* 4H-SiC in P63mc, P on C's site next to interstitial C, 4H polytype, charge +1, C1 symmetry, local vibrational mode: the 2nd highest of 2: r²SCAN (remark: may lie within the host's longitudinal optical band) share of the mode's kinetic energy (on a nearby C, the higher in share of 2 such) 0.28, share of the mode's kinetic energy (on the defect's C) 0.13, share of the mode's kinetic energy (on a C 1.48 Å from the defect's C) 0.13, share of the mode's kinetic energy (on a nearby C, the lower in share of 2 such) 0.07, share of the mode's kinetic energy (on a Si 1.88 Å from the defect's C) 0.04, share of the mode's kinetic energy (on a Si 1.79 Å from the defect's C) 0.03
* hexagonal La2O3 in P-3m1, interstitial H next to interstitial H, charge +2, at a 4-fold site of O, C1 but nearly Cs symmetry, local vibrational mode: the 6th highest of 6, shared by the defect's H and H: r²SCAN share of the mode's kinetic energy (on the other of the defect's two H) 0.81, share of the mode's kinetic energy (on one of the defect's two H) 0.17, angle of the motion from the c axis (for the other of the defect's two H) 30 degrees
* bixbyite diindium trioxide, O self-interstitial ($\mathrm{O_{i}}$), charge 0, C1 symmetry, local vibrational mode: the only one, mainly a stretch of O-O: r²SCAN share of the mode's kinetic energy (on an O 1.49 Å from the defect's O) 0.51, share of the mode's kinetic energy (on the defect's O) 0.48, angle of the motion from a ⟨110⟩ direction (for the defect's O) 18 degrees
* ordered Hf$_{0.5}$Zr$_{0.5}$O$_2$ in Pc, no. 7, C-Mg pair ($\mathrm{C_{O}}$–$\mathrm{Mg_{Hf}}$), polar orthorhombic phase, Hf and Zr in alternate (001) planes, charge +2, at a 3-fold site of O, C1 symmetry, local vibrational mode: the highest of 3, mainly a stretch of O-C: r²SCAN share of the mode's kinetic energy (on the defect's C) 0.61, share of the mode's kinetic energy (on an O 1.30 Å from the defect's C) 0.33, share of the mode's kinetic energy (on an O 1.32 Å from the defect's C) 0.05
* beta-trisilicon tetranitride, P-H pair ($\mathrm{P_{Si}}$–$\mathrm{H_{i}}$), charge 0, Cs symmetry, local vibrational mode: the 3rd highest of 3, mostly of atoms other than the defect's H, in a phonon gap: r²SCAN share of the mode's kinetic energy (on an N 1.00 Å from the defect's H) 0.37, share of the mode's kinetic energy (on a nearby Si, the higher in share of 2 such) 0.21, share of the mode's kinetic energy (on a nearby Si, the lower in share of 2 such) 0.15, share of the mode's kinetic energy (on the defect's H) 0.03
* alpha-quartz SiO2 in P3221, N on O's site next to interstitial F, charge 0, C1 symmetry, local vibrational mode: the only one, shared by the defect's N and F, in a phonon gap: r²SCAN share of the mode's kinetic energy (on the defect's N) 0.57, share of the mode's kinetic energy (on the defect's F) 0.35, share of the mode's kinetic energy (on a Si 1.71 Å from the defect's N) 0.03, angle of the motion from the c axis (for the defect's N) 63 degrees
* 2H-moly disulfide, C-H pair ($\mathrm{C_{S}}$–$\mathrm{H_{i}}$), 2H polytype, at the measured lattice, charge -1, C3v symmetry, local vibrational mode: the 5th highest of 5, mostly of atoms other than the defect's H and C, in a phonon gap: r²SCAN share of the mode's kinetic energy (on a Mo 2.12 Å from the defect's C, the highest in share of 3 such) 0.18, share of the mode's kinetic energy (on a Mo 2.12 Å from the defect's C, the 2nd highest in share of 3 such) 0.17, share of the mode's kinetic energy (on a Mo 2.12 Å from the defect's C, the 3rd highest in share of 3 such) 0.15
* alpha-Al2O3 in R-3c, C on Al's site next to Si on Al's site, charge 0, C3 symmetry, local vibrational mode: the only one: r²SCAN share of the mode's kinetic energy (on the defect's C) 0.75, share of the mode's kinetic energy (on an O 1.50 Å from the defect's C) 0.07, share of the mode's kinetic energy (on an O 1.51 Å from the defect's C, the higher in share of 2 such) 0.07, share of the mode's kinetic energy (on an O 1.51 Å from the defect's C, the lower in share of 2 such) 0.07, angle of the motion from the c axis (for the defect's C) 1 degrees
* diamond-cubic Ge in Fd-3m, interstitial H, at the measured lattice, charge +1, D3d symmetry, local vibrational mode: the 2nd highest of 2, a bend or wag of H across its bonds to Ge and Ge, 2-fold degenerate: r²SCAN (remark: less sure, as it changed much in a smaller cell) share of the mode's kinetic energy (on the defect's H) 0.85
* diamond cubic Si in Fd-3m, vacancy of Si next to interstitial F, charge +1, Cs symmetry, local vibrational mode: the only one, mainly a stretch of Si-F: r²SCAN (remark: the structure may be metastable in r2SCAN) share of the mode's kinetic energy (on the defect's F) 0.55, share of the mode's kinetic energy (on a Si 1.65 Å from the defect's F) 0.45, angle of the motion from a ⟨111⟩ direction (for the defect's F) 8 degrees
* monoclinic HfO2 in P21/c, C on O's site next to Sc on Hf's site, charge +3, at a 3-fold site of O, C1 symmetry, local vibrational mode: the 3rd highest of 3: r²SCAN (remark: may lie within the host's longitudinal optical band) share of the mode's kinetic energy (on an O 1.35 Å from the defect's C) 0.43, share of the mode's kinetic energy (on an O 1.32 Å from the defect's C) 0.36, share of the mode's kinetic energy (on the defect's C) 0.17
* sinoite (disilicon dinitride oxide), P-H pair ($\mathrm{P_{Si}}$–$\mathrm{H_{i}}$), charge -2, C1 symmetry, local vibrational mode: the highest of 2, mainly a stretch of N-H: r²SCAN (remark: may depend on the cell's size and k-points) share of the mode's kinetic energy (on the defect's H) 0.91, share of the mode's kinetic energy (on an N 1.07 Å from the defect's H) 0.08
* wurtzite GaN in P63mc, B on Ga's site next to Zn on Ga's site, charge -1, C1 symmetry, local vibrational mode: the 6th highest of 8, in a phonon gap: r²SCAN share of the mode's kinetic energy (on the defect's B) 0.21, share of the mode's kinetic energy (on an N 1.68 Å from the defect's B) 0.17, share of the mode's kinetic energy (on an N 1.60 Å from the defect's B) 0.15, share of the mode's kinetic energy (on an N 1.67 Å from the defect's B) 0.14, share of the mode's kinetic energy (on an N 1.70 Å from the defect's B) 0.11, angle of the motion from the c axis (for the defect's B) 77 degrees
* zinc-blende Si$_{0.5}$Ge$_{0.5}$, vacancy-H pair ($\mathrm{V_{Si}}$–$\mathrm{H_{i}}$), an ordered alloy, charge -1, C3v symmetry, local vibrational mode: the highest of 2, mainly a stretch of Ge-H: r²SCAN (remark: the ground state's spin is unsure; another spin is lower in r2SCAN) share of the mode's kinetic energy (on the defect's H) 0.99, angle of the motion from a ⟨111⟩ direction (for the defect's H) 0 degrees
* C in Fd-3m, Al on C's site next to interstitial H, charge 0, Cs symmetry, local vibrational mode: the highest of 2, an asymmetric C-H-Al stretch: r²SCAN share of the mode's kinetic energy (on the defect's H) 0.94, share of the mode's kinetic energy (on a C 1.10 Å from the defect's H) 0.04, angle of the motion from a ⟨111⟩ direction (for the defect's H) 1 degrees
* monoclinic ZrO2 in P21/c, Hf on Zr's site next to interstitial H, charge +1, C1 symmetry, local vibrational mode: the 2nd highest of 2, a bend or wag of H across its bond to O: r²SCAN share of the mode's kinetic energy (on the defect's H) 0.88, share of the mode's kinetic energy (on an O 0.98 Å from the defect's H) 0.07
* aluminium arsenide (AlAs), interstitial H atom ($\mathrm{H_{i}}$), charge +1, Cs but nearly C3v symmetry, local vibrational mode: the 5th highest of 6, a bend or wag of H across its bonds to As and Al, in a phonon gap: r²SCAN share of the mode's kinetic energy (on the defect's H) 0.64, share of the mode's kinetic energy (on a nearby Al, the higher in share of 2 such) 0.05, share of the mode's kinetic energy (on a nearby Al, the lower in share of 2 such) 0.02, share of the mode's kinetic energy (on an Al 1.82 Å from the defect's H) 0.02, angle of the motion from a ⟨110⟩ direction (for the defect's H) 15 degrees
* indium gallium zinc oxide (InGaZnO$_4$) in P2/m, no. 10, N-H pair ($\mathrm{N_{O}}$–$\mathrm{H_{i}}$), Ga and Zn ordered in rows, charge 0, Cs symmetry, local vibrational mode: the 2nd highest of 3, a bend or wag of H across its bond to N: r²SCAN share of the mode's kinetic energy (on the defect's H) 0.92, share of the mode's kinetic energy (on the defect's N) 0.07
* monoclinic gallium sesquioxide, Ca-H pair ($\mathrm{Ca_{Ga}}$–$\mathrm{H_{i}}$), charge 0, at a 6-fold site of Ga, C1 symmetry, local vibrational mode: the 3rd highest of 3, a bend or wag of H across its bond to O: r²SCAN share of the mode's kinetic energy (on the defect's H) 0.91, share of the mode's kinetic energy (on an O 1.00 Å from the defect's H) 0.05
* rutile tin(IV) oxide, In-H pair ($\mathrm{In_{Sn}}$–$\mathrm{H_{i}}$), charge 0, C1 symmetry, local vibrational mode: the 3rd highest of 3, a bend or wag of H across its bond to O: r²SCAN (remark: may lie within the host's longitudinal optical band) share of the mode's kinetic energy (on the defect's H) 0.81, share of the mode's kinetic energy (on an O 0.98 Å from the defect's H) 0.10, angle of the motion from the c axis (for the defect's H) 9 degrees
* zinc-blende ZnS in F-43m, Na on Zn's site next to interstitial H, charge 0, C3v symmetry, local vibrational mode: the 4th highest of 8, mostly of atoms other than the defect's H and Na: r²SCAN (remark: may lie within the host's longitudinal optical band) share of the mode's kinetic energy (on an S 2.53 Å from the defect's Na, the highest in share of 3 such) 0.23, share of the mode's kinetic energy (on an S 2.53 Å from the defect's Na, the 2nd highest in share of 3 such) 0.23, share of the mode's kinetic energy (on an S 2.53 Å from the defect's Na, the 3rd highest in share of 3 such) 0.22, share of the mode's kinetic energy (on the defect's Na) 0.02